amorphous In-Ga-O with In:Ga = 1:2, hydroxyl's O at interstitial H (charge -1; with two electrons trapped on metals); HSE06 on r2SCAN geometries (remark: such values missed their lab check; a learned potential made the glass; some sites may ionize in a larger cell; some sites aren't minima in HSE06; most sites include a lasting rearrangement of the glass; most sites are probably less stable than at charge +1); mean magnitude of the ¹⁷O quadrupolar coupling constant C_Q over 33 sites 5.82 MHz; lowest absolute value of C_Q(¹⁷O) across 33 sites 2.41 MHz; ¹⁷O NMR quadrupolar coupling magnitude abs(C_Q), highest of 33 sites 7.35 MHz; 1σ dispersion in the magnitude of C_Q (e²qQ/h) for ¹⁷O over 33 sites 1.20 MHz; magnitude of the ¹⁷O quadrupole coupling constant C_Q (e²qQ/h), mean of 6 sites bonded to 2 Ga 6.69 MHz; magnitude of the ¹⁷O quadrupole coupling constant C_Q (e²qQ/h), mean of 4 sites bonded to 2 In 6.42 MHz
amorphous In-Zn-O with In:Zn = 1:2, O atom (of those within 4 Å) whose 1s level changes most at an O vacancy holding one H (charge -1; with two electrons trapped on metals); DFT (r2SCAN) (remark: such values missed their lab check; a learned potential made the glass; most sites may ionize in a larger cell; some sites include a lasting rearrangement of the glass; most sites are probably less stable than at charge +1); mean magnitude of the ¹⁷O quadrupolar coupling constant C_Q over 24 sites 3.04 MHz; lowest absolute value of C_Q(¹⁷O) across 24 sites 1.39 MHz; ¹⁷O NMR quadrupolar coupling magnitude abs(C_Q), highest of 24 sites 5.37 MHz; 1σ dispersion in the magnitude of C_Q (e²qQ/h) for ¹⁷O over 24 sites 1.18 MHz; site-averaged magnitude of C_Q for ¹⁷O coordinated to 2 In and 1 Zn (3 sites) 4.76 MHz; site-averaged magnitude of C_Q for ¹⁷O coordinated to 2 In and 2 Zn (7 sites) 2.52 MHz
amorphous In-Ga-Zn oxide (In:Ga:Zn = 1:2:1), O atom (of those within 4 Å) whose 1s level changes most at an O vacancy (charge +2); LAK on r2SCAN geometries (remark: such values missed their lab check; a learned potential made the glass; some sites aren't minima in HSE06; some sites include a lasting rearrangement of the glass); mean magnitude of the ¹⁷O quadrupolar coupling constant C_Q over 34 sites 4.00 MHz; lowest absolute value of C_Q(¹⁷O) across 34 sites 1.36 MHz; ¹⁷O NMR quadrupolar coupling magnitude abs(C_Q), highest of 34 sites 6.24 MHz; 1σ dispersion in the magnitude of C_Q (e²qQ/h) for ¹⁷O over 34 sites 1.38 MHz; site-averaged magnitude of C_Q for ¹⁷O coordinated to 2 Ga and 1 Zn (6 sites) 4.97 MHz; site-averaged magnitude of C_Q for ¹⁷O coordinated to 2 Ga and 2 Zn (3 sites) 3.58 MHz
amorphous Ga-Zn oxide (Ga:Zn = 1:1), O atom (of those within 4 Å) whose 1s level changes most at an O vacancy holding one H (charge -1; with two electrons trapped on metals); HSE06 on r2SCAN geometries (remark: such values missed their lab check; a learned potential made the glass; some sites may ionize in a larger cell; some sites aren't minima in HSE06; some sites include a lasting rearrangement of the glass); magnitude of the ¹⁷O quadrupole coupling constant C_Q (e²qQ/h), mean of 3 sites bonded to 3 Ga 5.15 MHz; site-averaged magnitude of C_Q for ¹⁷O coordinated to 1 Ga and 2 Zn (7 sites) 4.87 MHz